Calculated properties

Calculations on CdCo2ZrHf (C2) with rev-vdW-DF2 yield a density of states within about 0.4 eV of the Fermi level of 0.923 states/eV per atom. Calculations on Sn5Ni4Ge3 (P-43m) (under uniaxial strain of +2.4% in the [001] direction) with GGA-PBEsol (remark: doubtful) yield a density of states within about 0.4 eV of the Fermi level of 0.387 states/eV per atom.